{"compound": "the reaction Al(C2H5)2(dmap)* → Al(C2H5)(dmap)* + C2H5* on Al/Ni-terminated NiAl(110)", "system": "dmap: 1-dimethylamino-2-propoxide", "method": "harmonic transition-state theory on RPBE//rev-vdW-DF2", "remark": "the reactant is unbound in this method, so this means little", "log10 k_fwd (s⁻¹) at 200 °C": 8.9, "log10 k_fwd (s⁻¹) at 300 °C": 9.5, "log10 k_fwd (s⁻¹) at 400 °C": 10.0}
{"compound": "CH2CCH(ads) → CHCCH(ads) + H(ads) on Si-terminated CoSi2(111)", "method": "harmonic transition-state theory on RPBE//rev-vdW-DF2", "log10 k_fwd (s⁻¹) at 200 °C": 0.4, "log10 k_fwd (s⁻¹) at 300 °C": 2.7, "log10 k_fwd (s⁻¹) at 400 °C": 4.3, "300 °C reverse rate constant per site at unit coverages, log10(k/s⁻¹)": 4.3}
{"compound": "reaction CH3CO* + O* → CH2CO* + OH* on the Ru(0001) surface", "method": "harmonic transition-state theory on RPBE//rev-vdW-DF2", "remark": "the barrier may be too low, as DFT didn't follow the whole path", "log10 of the forward rate constant in s⁻¹ at 200 °C, per site at unit coverages": -3.0, "log10 of the forward rate constant in s⁻¹ at 300 °C, per site at unit coverages": -0.4, "log10 of the forward rate constant in s⁻¹ at 400 °C, per site at unit coverages": 1.4, "300 °C reverse rate constant per site at unit coverages, log10(k/s⁻¹)": 6.5}
{"compound": "dissociation of adsorbed Ta(CH3)2(NH3)Cl2 to adsorbed Ta(CH3)2Cl2 and NH3 on N-terminated ε-TaN(10-11)", "method": "harmonic transition-state theory on RPBE//rev-vdW-DF2", "remark": "a stray imaginary mode, so a lower structure may lie near", "log10 k_fwd (s⁻¹) at 200 °C": 5.4, "log10 k_fwd (s⁻¹) at 300 °C": 6.9, "log10 k_fwd (s⁻¹) at 400 °C": 7.9, "300 °C reverse rate constant per site at unit coverages, log10(k/s⁻¹)": 1.8}
{"compound": "CH3CH* dissociation to CH3* and CH* on the Si termination of ZrSi2(021) (c < a < b setting)", "method": "harmonic transition-state theory on rev-vdW-DF2", "remark": "this method missed its lab check on barriers", "log10 k_fwd (s⁻¹) at 200 °C": -6.5, "log10 k_fwd (s⁻¹) at 300 °C": -3.1, "log10 k_fwd (s⁻¹) at 400 °C": -0.7, "300 °C reverse rate constant per site at unit coverages, log10(k/s⁻¹)": -11.0}
{"compound": "the reaction AlH(CH3)Cl* → AlHCl* + CH3* on Al/Co-terminated CoAl(110)", "method": "harmonic transition-state theory on optB88-vdW//rev-vdW-DF2", "remark": "the same calculation in rev-vdW-DF2 missed its lab check on barriers; no saddle, as the path falls straight to the products", "log10 k_fwd (s⁻¹) at 200 °C": 9.1, "log10 k_fwd (s⁻¹) at 300 °C": 9.7, "log10 k_fwd (s⁻¹) at 400 °C": 10.0, "300 °C reverse rate constant per site at unit coverages, log10(k/s⁻¹)": 8.9, "log10 of the reactive uptake coefficient per gas-surface collision at T = 300 °C": 0.0}
{"compound": "C2H5(ads) → C2H4(ads) + H(ads) on Al-terminated Al3Ti(110)", "method": "harmonic transition-state theory on optB88-vdW//rev-vdW-DF2", "remark": "the same calculation in rev-vdW-DF2 missed its lab check on barriers", "log10 k_fwd (s⁻¹) at 200 °C": -0.2, "log10 k_fwd (s⁻¹) at 300 °C": 2.0, "log10 k_fwd (s⁻¹) at 400 °C": 3.6, "300 °C reverse rate constant per site at unit coverages, log10(k/s⁻¹)": 7.1}
{"compound": "the reaction Mo(CH3NCH2)(N(CH3)2)* → Mo(N(CH3)2)* + CH3NCH2* on Si-terminated Mo3Si(110)", "method": "harmonic transition-state theory on r2SCAN+rVV10//rev-vdW-DF2", "remark": "the same calculation in rev-vdW-DF2 missed its lab check on barriers", "log10 k_fwd (s⁻¹) at 200 °C": 1.5, "log10 k_fwd (s⁻¹) at 300 °C": 3.7, "log10 k_fwd (s⁻¹) at 400 °C": 5.3, "300 °C reverse rate constant per site at unit coverages, log10(k/s⁻¹)": 9.0}
{"compound": "surface reaction Al(CH3)3F* → Al(CH3)3* + F* on the Al-terminated γ-TiAl(110) surface", "method": "harmonic transition-state theory on rev-vdW-DF2", "remark": "this method missed its lab check on barriers; the surface itself rearranges; DFT didn't follow the whole path; further bonds break past the saddle", "log10 k_fwd (s⁻¹) at 200 °C": 4.0, "log10 k_fwd (s⁻¹) at 300 °C": 5.4, "log10 k_fwd (s⁻¹) at 400 °C": 6.3, "300 °C reverse rate constant per site at unit coverages, log10(k/s⁻¹)": 7.0}
{"compound": "reaction Ir(cyclo[CCH2CH2CHCHCH2CH2CH])(Cp)* → Ir(Cp)* + cyclo[CCH2CH2CHCHCH2CH2CH]* on Ir(111)", "method": "harmonic transition-state theory on RPBE//rev-vdW-DF2", "remark": "no saddle was found on the path", "log10 k_fwd (s⁻¹) at 200 °C": 1.5, "log10 k_fwd (s⁻¹) at 300 °C": 3.8, "log10 k_fwd (s⁻¹) at 400 °C": 5.5, "300 °C reverse rate constant per site at unit coverages, log10(k/s⁻¹)": 0.0}
{"compound": "reaction CH3N(CH2)CH3* + O* → CH3N(CH2)CH2* + OH* on the Mo(110) surface", "method": "harmonic transition-state theory on rev-vdW-DF2", "remark": "this method missed its lab check on barriers", "log10 of the forward rate constant in s⁻¹ at 200 °C, per site at unit coverages": -0.1, "log10 of the forward rate constant in s⁻¹ at 300 °C, per site at unit coverages": 2.1, "log10 of the forward rate constant in s⁻¹ at 400 °C, per site at unit coverages": 3.6, "300 °C reverse rate constant per site at unit coverages, log10(k/s⁻¹)": 7.1}
{"compound": "the reaction NCHO* → NCO* + H* on Cu(111)", "method": "harmonic transition-state theory on RPBE//rev-vdW-DF2", "log10 k_fwd (s⁻¹) at 200 °C": 5.7, "log10 k_fwd (s⁻¹) at 300 °C": 7.1, "log10 k_fwd (s⁻¹) at 400 °C": 8.2, "300 °C reverse rate constant per site at unit coverages, log10(k/s⁻¹)": -0.3}
{"compound": "surface reaction Al(acac)I(ads) → AlI(ads) + acac(ads) on the Al/Ir termination of IrAl(110)", "system": "acac: acetylacetonate", "method": "harmonic transition-state theory on rev-vdW-DF2", "remark": "this method missed its lab check on barriers; DFT didn't follow the whole path", "log10 k_fwd (s⁻¹) at 200 °C": -1.6, "log10 k_fwd (s⁻¹) at 300 °C": 1.0, "log10 k_fwd (s⁻¹) at 400 °C": 2.8, "300 °C reverse rate constant per site at unit coverages, log10(k/s⁻¹)": 8.5}
{"compound": "reaction Mo(N(CH3)2)2N* + H* → Mo(N(CH3)2)N* + HN(CH3)2* on Mo/N-terminated β-Mo2N(001)", "method": "harmonic transition-state theory on rev-vdW-DF2", "remark": "this method missed its lab check on barriers; the saddle is only one stage's, and another may be higher; DFT didn't follow the whole path", "log10 of the forward rate constant in s⁻¹ at 200 °C, per site at unit coverages": -3.6, "log10 of the forward rate constant in s⁻¹ at 300 °C, per site at unit coverages": -0.7, "log10 of the forward rate constant in s⁻¹ at 400 °C, per site at unit coverages": 1.4, "300 °C reverse rate constant per site at unit coverages, log10(k/s⁻¹)": 6.6}
{"compound": "the reaction CHC* → CH* + C* on Rh(111) precovered with 4.0 I per nm²", "system": "1.01 nm² cell", "method": "harmonic transition-state theory on r2SCAN+rVV10//rev-vdW-DF2", "remark": "the same calculation in rev-vdW-DF2 missed its lab check on clean surfaces' barriers; the saddle has no imaginary mode on a rigid slab; the barrier may be too low, as DFT didn't follow the whole path; the slab's lower magnetic state isn't used", "log10 k_fwd (s⁻¹) at 200 °C": 5.3, "log10 k_fwd (s⁻¹) at 300 °C": 6.7, "log10 k_fwd (s⁻¹) at 400 °C": 7.6, "300 °C reverse rate constant per site at unit coverages, log10(k/s⁻¹)": 2.1}
{"compound": "reaction W(CH3)2* + O* → W(CH2)(CH3)* + OH* on the W(110) surface", "method": "harmonic transition-state theory on RPBE//rev-vdW-DF2", "log10 of the forward rate constant in s⁻¹ at 200 °C, per site at unit coverages": -1.1, "log10 of the forward rate constant in s⁻¹ at 300 °C, per site at unit coverages": 1.3, "log10 of the forward rate constant in s⁻¹ at 400 °C, per site at unit coverages": 3.1, "300 °C reverse rate constant per site at unit coverages, log10(k/s⁻¹)": 12.1}
{"compound": "SiH2N(C(CH3)(NCH3))(CH3)* → SiHN(C(CH3)(NCH3))(CH3)* + H* on the Co(0001) surface", "method": "harmonic transition-state theory on RPBE//rev-vdW-DF2", "log10 k_fwd (s⁻¹) at 200 °C": 7.3, "log10 k_fwd (s⁻¹) at 300 °C": 8.2, "log10 k_fwd (s⁻¹) at 400 °C": 8.9, "300 °C reverse rate constant per site at unit coverages, log10(k/s⁻¹)": 6.8}
{"compound": "reaction TiF* + H* → Ti* + HF* on Si-terminated C54-TiSi2(111)", "method": "harmonic transition-state theory on optB88-vdW//rev-vdW-DF2", "remark": "the same calculation in rev-vdW-DF2 missed its lab check on barriers; the saddle is only one stage's, and another may be higher; DFT didn't follow the whole path; the saddle is mainly another motion than the bond's breaking", "log10 of the forward rate constant in s⁻¹ at 200 °C, per site at unit coverages": -10.4, "log10 of the forward rate constant in s⁻¹ at 300 °C, per site at unit coverages": -6.0, "log10 of the forward rate constant in s⁻¹ at 400 °C, per site at unit coverages": -2.9, "300 °C reverse rate constant per site at unit coverages, log10(k/s⁻¹)": 13.0}
{"compound": "reaction Ru(Cp)* + H* → Ru* + CpH* on Al-terminated RuAl(100)", "method": "harmonic transition-state theory on RPBE//rev-vdW-DF2", "remark": "the path may rise further; only an estimate, as no saddle converged", "log10 of the forward rate constant in s⁻¹ at 200 °C, per site at unit coverages": -11.4, "log10 of the forward rate constant in s⁻¹ at 300 °C, per site at unit coverages": -6.9, "log10 of the forward rate constant in s⁻¹ at 400 °C, per site at unit coverages": -3.7, "300 °C reverse rate constant per site at unit coverages, log10(k/s⁻¹)": 8.0}
{"compound": "the reaction SiI3CH2CHCH2* → SiI2CH2CHCH2* + I* on Si-terminated PtSi(011) (axes b < a < c)", "method": "harmonic transition-state theory on optB88-vdW//rev-vdW-DF2", "remark": "the same calculation in rev-vdW-DF2 missed its lab check on barriers; the barrier may be too low, as DFT didn't follow the whole path", "log10 k_fwd (s⁻¹) at 200 °C": 8.8, "log10 k_fwd (s⁻¹) at 300 °C": 9.5, "log10 k_fwd (s⁻¹) at 400 °C": 10.0, "300 °C reverse rate constant per site at unit coverages, log10(k/s⁻¹)": -2.2, "log10 of the reactive uptake coefficient per gas-surface collision at T = 300 °C": 0.0}
{"compound": "reaction TiCpNCl* → TiNCl* + (Cp)* on N/Ti-terminated TiN(100)", "method": "harmonic transition-state theory on rev-vdW-DF2", "remark": "this method missed its lab check on barriers; DFT didn't follow the whole path", "log10 k_fwd (s⁻¹) at 200 °C": -0.6, "log10 k_fwd (s⁻¹) at 300 °C": 1.9, "log10 k_fwd (s⁻¹) at 400 °C": 3.6, "300 °C reverse rate constant per site at unit coverages, log10(k/s⁻¹)": 11.9}
{"compound": "CH2NC(ads) → CH2(ads) + CN(ads) on mixed-terminated (Co/Si) CoSi(100)", "method": "harmonic transition-state theory on RPBE//rev-vdW-DF2", "log10 k_fwd (s⁻¹) at 200 °C": 3.4, "log10 k_fwd (s⁻¹) at 300 °C": 5.1, "log10 k_fwd (s⁻¹) at 400 °C": 6.4, "300 °C reverse rate constant per site at unit coverages, log10(k/s⁻¹)": 4.2}
{"compound": "the reaction CH2C* → CHC* + H* on Si-terminated tetragonal WSi2(112)", "method": "harmonic transition-state theory on rev-vdW-DF2", "remark": "this method missed its lab check on barriers; the surface itself rearranges", "log10 k_fwd (s⁻¹) at 200 °C": 3.0, "log10 k_fwd (s⁻¹) at 300 °C": 4.8, "log10 k_fwd (s⁻¹) at 400 °C": 6.0}
{"compound": "dissociation of adsorbed CH3CNCH3 into adsorbed CH3NCCH2 and an adsorbed H atom on Si-terminated MnP-type RhSi(011) (axes b < a < c)", "method": "harmonic transition-state theory on rev-vdW-DF2", "remark": "this method missed its lab check on barriers", "log10 k_fwd (s⁻¹) at 200 °C": 0.9, "log10 k_fwd (s⁻¹) at 300 °C": 2.9, "log10 k_fwd (s⁻¹) at 400 °C": 4.3, "300 °C reverse rate constant per site at unit coverages, log10(k/s⁻¹)": 6.3}